| Crystal | Symmetry | System | Theory | Remark | Result |
|---|---|---|---|---|---|
| BaBi2O24Ru8 | P21/m | - | r²SCAN+rVV10 | - | largest atomic moment 1.33 μB; magnetisation 0.00 T |
| TaFeRu2 | Fm-3m | - | r²SCAN | - | volume 15 Å³/atom |
| C5Hf2Nb4Ti | C2/m | - | r²SCAN | - | shear modulus 132 GPa; Young's modulus 330 GPa |
| AsLiMoO6 | Pna21 | - | HSE06 | - | calculated band gap 4.1 eV |
| AlFe5Zr3 | C2/m | - | r²SCAN | - | bulk modulus 125 GPa |
| BiF6Ni | P-1 | - | r²SCAN | - | largest atomic moment 1.17 μB; size of the spin polarisation at Fermi level 0.00 % |
| Be2Co | Cmmm | - | r²SCAN | - | net magnetic moment 0.0 μB/atom |
| CuIrTe4 (101) surface | P2/m | - | r²SCAN+rVV10 | - | surface energy 0.5 J/m2 |
| As34Co12Ge2K3 | C2/m | - | r²SCAN | the magnetic order is undecided | largest atomic moment 0.13 μB; magnetisation 0.01 T; size of the spin polarisation at Fermi level 47 % |
| B2HfN2O9Sn3Ti2 | P3 | - | HSE06 | - | calculated least direct gap 2.87 eV; calculated band gap with spin-orbit coupling 2.44 eV |
| CuGa2O6P | C2/c | - | the study of doping limits (r²SCAN, against HSE06's band edges) | - | p-type doping limit above the valence-band top -1.14 eV; n-type doping limit below the conduction-band bottom 1.24 eV |
| Al4Mo5ReN12 | Amm2 | - | r²SCAN | - | net magnetic moment 0.0 μB/atom |
| Br18Cs6InPb5 (11-1) surface | P-1 | - | r²SCAN | perhaps lowered by a distortion | surface energy 0.1 J/m2 |
| Ge3TeZr5 | Pc | ISPIN = 1 | r²SCAN | - | volume 20 Å³/atom |
| GaRu4Sc5 | Cmmm | - | r²SCAN | - | formation energy -0.6 eV/atom |
| CuZnTiO4 | P4122 | - | HSE06 | - | calculated band gap 3.6 eV |
| VW2CoB3 | Cmcm | (131) surface, no spin | r²SCAN | - | surface energy 3.6 J/m2 |
| B2 rubidium fluoride | - | - | DD-RSH-CAM with spin-orbit coupling | - | calculated excess of the least direct gap over the band gap by DD-RSH-CAM 0.00 eV |
| strontium magnesium tungstate (Sr2MgWO6) | I4/m | (100) face | r²SCAN+rVV10 | - | surface energy 1.4 J/m2 |
| ordered Ge0.5Si0.5S2 | I-4 | - | HSE06 | - | formation energy -0.5 eV/atom |
| ordered Cs0.5Li0.5Sn | P1 | - | r²SCAN+rVV10 | - | flatness of the equilibrium shape 1.16; share of the equilibrium shape on its main form of face 19 %; sphericity of the equilibrium shape 0.93 |
| Cs2Mg2O12S3 | P213 | - | r²SCAN | - | shear modulus 39 GPa; Young's modulus 96 GPa |
| MgSe | Pa-3 | - | r²SCAN+rVV10 | - | net magnetic moment 0.0 μB/atom |
| B6C15N3Sr | P-6 | - | r²SCAN | - | shear modulus 66 GPa; Young's modulus 163 GPa |
| Mg31SnO32 | Pm-3m | - | r²SCAN | - | formation energy -2.9 eV/atom |
| Cd12LaNTe15Zn3 (31-42) surface | R3m | - | r²SCAN | - | surface energy 0.4 J/m2 |
| MgO4SiZn | Imma | - | r²SCAN | - | shear modulus 106 GPa; Young's modulus 270 GPa |
| CsBa2PCl2 | P63/mmc | - | r²SCAN+rVV10 | - | formation energy -2.1 eV/atom |
| Zn2Be2Se3S | Pmn21 | face: (1 0 0) | a search for surface states (r²SCAN) | - | calculated part of the gap that surface states fill 0.08 eV; calculated reach of filled surface states into the gap 0.00 eV; calculated reach of empty surface states into the gap 0.08 eV |
| Be2SeS | R3m | - | derived from a search for surface states (r²SCAN) | may differ on a face or cut of like energy | share of the crystal's semilocal gap that the face keeps 92 % |
| NaLiWO4 | P4122 | - | DD-r²SCANH with spin-orbit coupling | - | calculated band gap 8.5 eV |
| Ac3BC2N (001) surface | P2/m | - | r²SCAN | - | surface energy 0.8 J/m2 |